First-principles data

PBEsol ΔSCF on r2SCAN+rVV10 geometries run on adsorbate-free Cu(111), surface Cu atom (bonded to 9 Cu, and to C of the adsorbate; level with the adsorbate-free surface's top heavy atom; one of 3 alike) beside intact adsorbed C2H5, adsorbed at a surface density of 1.14 × 10¹⁴ per cm² finished: Cu 2p3/2 core-level binding energy relative to E_F (calibrated against one experimental peak) = 932.64 eV, Cu 2p3/2 binding energy shift relative to the substrate peak = -0.17 eV
PBEsol ΔSCF on r2SCAN+rVV10 geometries run on bare (111) face of Cu2O, surface Cu atom (bonded to O, and to Cl of the adsorbate; 0.6 Å below the adsorbate-free surface's top heavy atom) beside reacted SiH2Cl2 (split into ClH2Si (on Cu and O) and Cl (on Cu)), adsorbed at a surface density of 0.81 × 10¹⁴ per cm² (remark: its lab check passed, but had no case like this; another termination may be more stable; the surface is metastable, as it has a lower form; includes a rearrangement of the slab; its calibration, in a metal, may not carry over; other products may be lower; less sure for a transition metal in a compound) finished: E_B(Cu 2p3/2) (adsorbate-free surface E_vac = 0, calibrated to one experimental line) = 937.73 eV